First-principles data

Calculations on a Ba-on-Sr substitution (Ba$_\text{Sr}$) in AlZn$_7$Sr$_2$ in No. 21 (on 1 of 6 sublattice sites) with HSE yield a density of states within about 0.4 eV of the Fermi level of 0.416 states/eV per atom. With LDA, we obtain for In2Ga4Te5Se in Cm a hole mass (harmonic mean over directions) of 0.282 m_e. Calculations on Pd$_5$Na$_{10}$S$_9$O in No. 1 (distant dopant pair) with AM05 yield a computed widest gap near the Fermi level of 0.930 eV and a computed gap between filled and empty levels of 0.930 eV. With HISS, we obtain for YHf2Zr3N6 in C2/m a density of states within about 0.4 eV of the Fermi level of 0.249 states/eV per atom.